Compound, Space group, System, Method, Remark, Result
wurtzite AlN, P63mc, "Li on Al's site next to Y on Al's site, in its lowest form at each charge", r2SCAN meta-GGA, not checked against measurements, "min eig(Pij), elastic dipole tensor, q = -1, EF − E_VBM = 0 (positive for expansion) 2.8 eV; middle of the three eigenvalues of the elastic dipole P, charge state q = -1, Fermi level pinned at the VBM, P > 0 for expansion 27.3 eV; elastic dipole tensor, max. principal value (q = -1, EF at VBM, > 0 for expansion) 28.8 eV"
monoclinic hafnium(IV) oxide, P21/c, "Y substituting for Hf neighboring a Cu interstitial defect, in its lowest form at each charge", r2SCAN meta-GGA, the supercell may bias an open shell's anisotropy; not checked against measurements, "min eig(Pij), elastic dipole tensor, q = +1, EF − E_VBM = 0 (positive for expansion) 10.6 eV; middle of the three eigenvalues of the elastic dipole P, charge state q = +1, Fermi level pinned at the VBM, P > 0 for expansion 16.3 eV; elastic dipole tensor, max. principal value (q = +1, EF at VBM, > 0 for expansion) 23.4 eV"
3C-carborundum, F-43m, "Sn substituting for Si neighboring the Si vacancy, in the lowest form on its migration path", HSE06 hybrid DFT, not checked against measurements, "min eig(Pij), elastic dipole tensor, q = +1, EF − E_VBM = 0 (positive for expansion) -17.7 eV; middle of the three eigenvalues of the elastic dipole P, charge state q = +1, Fermi level pinned at the VBM, P > 0 for expansion -6.8 eV; elastic dipole tensor, max. principal value (q = +1, EF at VBM, > 0 for expansion) 14.9 eV"
zinc-blende gallium monoarsenide, -, "S substituting for As neighboring Zn substituting for Ga, in its lowest form at each charge", r2SCAN meta-GGA, -, "lowest eigenvalue of the elastic dipole tensor in charge state 0 (positive for lattice expansion) -2.4 eV; intermediate eigenvalue of the elastic dipole tensor in charge state 0 (positive for lattice expansion) -2.1 eV; highest principal component of the elastic dipole tensor, P_max (charge state 0, positive for expansion of the host) -2.1 eV"
bixbyite diindium trioxide, -, "Mg substituting for In neighboring Zr substituting for In, in its lowest form at each charge", DD-r2SCAN, the supercell may bias an open shell's anisotropy; not checked against measurements, "min eig(Pij), elastic dipole tensor, q = +1, EF − E_VBM = 0 (positive for expansion) -5.3 eV; middle of the three eigenvalues of the elastic dipole P, charge state q = +1, Fermi level pinned at the VBM, P > 0 for expansion -4.3 eV; elastic dipole tensor, max. principal value (q = +1, EF at VBM, > 0 for expansion) -1.6 eV"
tetragonal rutile tin(IV) oxide, -, "Rh substituting for Sn, in its lowest form at each charge", HSE06 hybrid DFT, not checked against measurements, "min eig(Pij), elastic dipole tensor, q = -1, EF − E_VBM = 0 (positive for expansion) -3.5 eV; middle of the three eigenvalues of the elastic dipole P, charge state q = -1, Fermi level pinned at the VBM, P > 0 for expansion -3.1 eV; elastic dipole tensor, max. principal value (q = -1, EF at VBM, > 0 for expansion) -1.9 eV"
α-aluminum(III) oxide, -, "F substituting for O neighboring Zr substituting for Al, in its lowest form at each charge", HSE06 hybrid DFT, the supercell may bias an open shell's anisotropy; not checked against measurements, "min eig(Pij), elastic dipole tensor, q = +1, EF − E_VBM = 0 (positive for expansion) 16.4 eV; middle of the three eigenvalues of the elastic dipole P, charge state q = +1, Fermi level pinned at the VBM, P > 0 for expansion 18.6 eV; elastic dipole tensor, max. principal value (q = +1, EF at VBM, > 0 for expansion) 29.1 eV"
beta-Ga2O3, C2/m, "Be on Ga's site next to Cl on O's site, in its lowest form at each charge", DD-r2SCAN, the supercell may bias an open shell's anisotropy; not checked against measurements, "min eig(Pij), elastic dipole tensor, q = +1, EF − E_VBM = 0 (positive for expansion) 2.0 eV; middle of the three eigenvalues of the elastic dipole P, charge state q = +1, Fermi level pinned at the VBM, P > 0 for expansion 4.0 eV; elastic dipole tensor, max. principal value (q = +1, EF at VBM, > 0 for expansion) 8.6 eV"
hexagonal gallium mononitride, -, "Os substituting for Ga, in its lowest form at each charge", HSE06 hybrid DFT, not checked against measurements, "lowest eigenvalue of the elastic dipole tensor in charge state 0 (positive for lattice expansion) 1.3 eV; intermediate eigenvalue of the elastic dipole tensor in charge state 0 (positive for lattice expansion) 3.7 eV; highest principal component of the elastic dipole tensor, P_max (charge state 0, positive for expansion of the host) 9.3 eV"
hafnium zirconate, Pc, "Y substituting for Hf neighboring the O vacancy, an ordered alloy, in its lowest form at each charge", r2SCAN meta-GGA, the supercell may bias an open shell's anisotropy; not checked against measurements, "lowest eigenvalue of the elastic dipole tensor in charge state 0 (positive for lattice expansion) 5.0 eV; intermediate eigenvalue of the elastic dipole tensor in charge state 0 (positive for lattice expansion) 5.7 eV; highest principal component of the elastic dipole tensor, P_max (charge state 0, positive for expansion of the host) 8.3 eV"
alpha-quartz silicon(IV) oxide, P3221, "Al substituting for Si neighboring C substituting for Si, in its lowest form at each charge", HSE06 hybrid DFT, the supercell may bias an open shell's anisotropy; not checked against measurements, "lowest eigenvalue of the elastic dipole tensor in charge state 0 (positive for lattice expansion) -5.3 eV; intermediate eigenvalue of the elastic dipole tensor in charge state 0 (positive for lattice expansion) -2.6 eV; highest principal component of the elastic dipole tensor, P_max (charge state 0, positive for expansion of the host) 7.8 eV"
diamond cubic elemental silicon, Fd-3m, "Bi on a lattice site neighboring a Si self-interstitial, in its lowest form at each charge", r2SCAN meta-GGA, -, "lowest eigenvalue of the elastic dipole tensor in charge state 0 (positive for lattice expansion) 8.6 eV; intermediate eigenvalue of the elastic dipole tensor in charge state 0 (positive for lattice expansion) 9.9 eV; highest principal component of the elastic dipole tensor, P_max (charge state 0, positive for expansion of the host) 30.9 eV"
wurtzite BeO, P63mc, "N on O's site next to a vacancy of O, in the lowest form on its migration path", DFT (PBEsol), a rival form or path lies close; not checked against measurements, "min eig(Pij), elastic dipole tensor, q = -1, EF − E_VBM = 0 (positive for expansion) -4.2 eV; middle of the three eigenvalues of the elastic dipole P, charge state q = -1, Fermi level pinned at the VBM, P > 0 for expansion 3.3 eV; elastic dipole tensor, max. principal value (q = -1, EF at VBM, > 0 for expansion) 4.0 eV"
cubic scandium sesquioxide, Ia-3, "Zr substituting for Sc neighboring the O vacancy, in its lowest form at each charge", r2SCAN meta-GGA, the supercell may bias an open shell's anisotropy; not checked against measurements, "lowest eigenvalue of the elastic dipole tensor in charge state 0 (positive for lattice expansion) 0.9 eV; intermediate eigenvalue of the elastic dipole tensor in charge state 0 (positive for lattice expansion) 2.3 eV; highest principal component of the elastic dipole tensor, P_max (charge state 0, positive for expansion of the host) 4.1 eV"